L11 PtAg (R-3m)
functional: r2SCAN meta-GGA
interband ε2 (0.5 eV): 28
interband ε2 (0.75 eV): 23
interband ε2 (1 eV): 29
interband ε2 (1.25 eV): 23
interband ε2 (1.5 eV): 18
interband ε2 (2 eV): 14

Mg3Ir2In (Cmmm)
functional: r2SCAN meta-GGA
interband ε2 (0.5 eV): 71
interband ε2 (0.75 eV): 56
interband ε2 (1 eV): 42
interband ε2 (1.25 eV): 28
interband ε2 (1.5 eV): 21
interband ε2 (2 eV): 14

V11Rh (Immm)
functional: r2SCAN meta-GGA
interband ε2 (0.5 eV): 78
interband ε2 (0.75 eV): 36
interband ε2 (1 eV): 35
interband ε2 (1.25 eV): 32
interband ε2 (1.5 eV): 31
interband ε2 (2 eV): 25

H2Te (dihydrogen telluride) (P2_1/m)
functional: r2SCAN+rVV10
interband ε2 (3 eV): 0.60
interband ε2 (5 eV): 0.52